{"compound": "orthorhombic TlFeBr3", "space_group": "Pnma, #62", "system": "(001) surface plane, 15.1 Å thin film", "method": "r2SCAN+rVV10", "electron affinity χ [eV]": 3.88}